First-principles data

We ran HSE06 on the (010) face of orthorhombic Sc₃InAlN₅ (Imm2, orthorhombic) (4.5 Å thin film) and found that its ionization potential is 4.50 eV.
We ran PBEsol on the (112̄0) face of rhombohedral MgScGaO₄ (R3m, rhombohedral) (6.6 Å thin film) and found that its ionization potential is 5.93 eV.